DFT results

CsLi2SbS4 (I-42m) by HSE06 hybrid DFT → computed Eg^dir 3.37 eV, computed band gap in the presence of spin-orbit coupling 3.22 eV, computed Eg^dir (with SOC) 3.36 eV
K8Na3Tl13 (R-3m) by r2SCAN meta-GGA → K 3p electron count per atom (filled states) 6.0, EF-referenced center of mass of the occupied K 3p partial DOS -15.63 eV, Tl 6s electron count per atom (filled states) 1.6, EF-referenced center of mass of the occupied Tl 6s partial DOS -5.68 eV, Tl 6p electron count per atom (filled states) 2.0, EF-referenced center of mass of the occupied Tl 6p partial DOS -1.64 eV
W2RhIr (Pmmm) by r2SCAN meta-GGA → density of states at the Fermi level 0.41 per eV per atom
TiNbPdAu (P4mm) by r2SCAN meta-GGA → bulk modulus K 179 GPa
BaCu5GaP2 (P4/mmm) by r2SCAN meta-GGA → Ga 4p electron count per atom (filled states) 2.8, EF-referenced center of mass of the occupied Ga 4p partial DOS -3.97 eV, P 3p electron count per atom (filled states) 4.4, EF-referenced center of mass of the occupied P 3p partial DOS -3.62 eV
Ti4SbN2S (P-6m2) by r2SCAN meta-GGA (remark: metallic, and in good metals electrons carry most of the heat) → κel at 300 K from the Wiedemann–Franz relation 22 W m⁻¹ K⁻¹, bulk-to-shear modulus ratio 1.93, longitudinal sound velocity 7.08 km/s, transverse wave speed cT 3.92 km/s, average sound velocity 4.37 km/s, Debye temperature 548 K, κph,min 1.5 W m⁻¹ K⁻¹
Ba3CaTe2O9 (P-3m1) by r2SCAN meta-GGA → average Ba Bader charge 1.61 e, average Ca Bader charge 1.58 e, average Te Bader charge 2.78 e, average O Bader charge -1.33 e
Nb3Ru4Zn (I4/mmm) by r2SCAN meta-GGA → mean Bader basin volume V_Bader of Nb 12.8 Å^3, mean Bader basin volume V_Bader of Ru 17.8 Å^3, mean Bader basin volume V_Bader of Zn 11.4 Å^3
BaLaAlSe4 (P21/m) by r2SCAN+rVV10 → convex hull distance ΔE_hull 8 meV atom⁻¹, cohesive energy 4.94 eV atom⁻¹, theoretical density 5.10 g/cm³
ordered Zr0.5Ti1.5Ru (P4/mmm) by r2SCAN meta-GGA → wavelength at the reflectance minimum 490 nm, dip reflectivity R_dip 54 %
HfCo6P4 (P-6m2) by r2SCAN meta-GGA → net magnetization 0.4 Bohr magnetons per atom
LaV3O9 (P2_1/m) by r2SCAN meta-GGA → O 2p electron count per atom (filled states) 4.7, centroid of the occupied O 2p PDOS (E_VBM = 0) -2.20 eV
Ba8Bi4O17 (P1) by r2SCAN shifted to the HSE06 gap → computed absorption onset energy minus bandgap 0.79 eV, lowest photon energy with direct absorption coefficient α_dir ≥ 10 μm⁻¹ 2.54 eV, direct-transition absorption coefficient α(589 nm) 0.00 per μm, ideal PCE at 0.5 μm absorber thickness (direct transitions only) 9.1 %
LaZn2Al2 (I4/mmm) by r2SCAN meta-GGA → shear modulus 54.5 GPa, Young's modulus 134 GPa, transverse contraction ratio 0.22, theoretical density 5.44 g/cm³, hydrostatic bulk modulus 81.0 GPa, universal anisotropy index A^U 0.59
KPbScBr6 (P-31c) by r2SCAN+rVV10 → Br 4p electron count per atom (filled states) 5.5, centroid of the occupied Br 4p PDOS (E_VBM = 0) -1.53 eV
NiPtCuSn (Pmmm) by r2SCAN meta-GGA → 400–700 nm absorption cross section per volume of a sphere in water in the small-particle limit 17 μm²/μm³, 700–1350 nm absorption cross section per volume of a sphere in water in the small-particle limit 5.5 μm²/μm³
YRuH5 (Immm) by r2SCAN meta-GGA → computed Eg^dir 1.20 eV
ordered Hg0.5Cd0.5Se (R3m) by r2SCAN+rVV10 → Cd–Se nearest-neighbor distance 2.64 Å, Hg–Se nearest-neighbor distance 2.66 Å
K3Cr(AsO4)2 (P-3m1) by r2SCAN+U → DOS effective mass md* of the conduction band 4.4 mₑ, effective density of states in the conduction band at 300 K 2.3e+20 cm⁻³, energy distance to the next-lowest conduction band with the same spin orientation 0.24 eV, hole effective mass mp* 4.8 mₑ, density-of-states mass md* for holes 10 mₑ, valence band effective density of states Nv at 300 K 7.9e+20 cm⁻³
La3Pt4As2 (C2/m) by r2SCAN meta-GGA → 400–700 nm absorption cross section per volume of a sphere in water in the small-particle limit 15 μm²/μm³, 700–1350 nm absorption cross section per volume of a sphere in water in the small-particle limit 5.3 μm²/μm³
SrHgOSe (P6_3mc) by r2SCAN meta-GGA → formation energy per atom -1.6 eV atom⁻¹
ScMg (P4/nmm) by r2SCAN meta-GGA → CIE L* 82, CIELAB red-green coordinate a* -3, b* value 5, CIELAB chroma 6
CaPdGe (Imm2) by r2SCAN meta-GGA → computed energy gap 0.0 eV
Na3Ti2VTe6 (C2/m) by r2SCAN+rVV10 → Ti 3d electron count per atom (filled states) 2.7, centroid of the occupied Ti 3d PDOS (E_VBM = 0) -2.17 eV, V 3d electron count per atom (filled states) 3.8, centroid of the occupied V 3d PDOS (E_VBM = 0) -1.15 eV, Te 5s electron count per atom (filled states) 1.8, centroid of the occupied Te 5s PDOS (E_VBM = 0) -11.18 eV